Calculated properties

Calculations on L11 CuNi with rev-vdW-DF2 yield a density of states at the Fermi level of 0.763 states/eV per atom and a mean Fermi velocity of 3.943 10⁵ m/s.

Calculations on IrNiPt2Si4 [Pm] with PBE yield a density of states at the Fermi level of 0.245 states/eV per atom.

With AM05, we obtain for WPb2 [P6222] (remark: doubtful) a density of states at the Fermi level of 0.633 states/eV per atom.

With LDA (VWN)+SOC, we obtain for AsGa [P6_3/mmc] a density of states at the Fermi level of 0.414 states/eV per atom.

Calculations on CGe3Si4 [P-43m] (+3% (001) biaxial strain) with revPBE yield a density of states at the Fermi level of 0.076 states/eV per atom, an energy relative to the unstrained cell of 16.25 meV/atom and a mean in-plane stress, positive in tension of 4.408 GPa.

Calculations on SSeSn [P-3m1] (keeping the MoSSe lattice) with PBE+D3(BJ) yield a density of states at the Fermi level of 0.505 states/eV per atom, an elastic constant C11 of 107.3 GPa, an elastic constant C12 of 42.38 GPa, an elastic constant C13 of 75.05 GPa, an elastic constant C33 of 132.1 GPa and an elastic constant C44 of -6.37 GPa.

Calculations on CN4Ti5 [I4/m] with AM05 yield a density of states at the Fermi level of 0.368 states/eV per atom.

With PBE+rVV10L, we obtain for Re2Se3Te [P3m1] a density of states at the Fermi level of 0.770 states/eV per atom, a spin polarisation near the Fermi level of 25.72 % and a largest spin moment on one atom of 0.476 μB.